Simulation summary

We ran PBEsol on ScCu3In2O6 [#12] (uniaxial strain ε = +0.5% along [010]) (remark: doubtful) and found that its orientationally averaged effective hole mass (harmonic average) is 3.267 m_e.
We ran PBEsol on NbAs2 [C2/m] (-0.5% uniaxial strain along [100]) and found that its maximum first-shell bond length around arsenic is 3.036 Å and its strain averaged over the two transverse directions is 0.109 %.
We ran rSCAN on GeNbCSn [Pmm2] and found that its calculated bandgap energy is 0.00 eV.
We ran MACE-MPA-0 (machine-learned potential) on kappa-phase Hf9W4S (under biaxial strain of -2% in the (0001) plane) and found that its volume is 19.6 A^3/atom.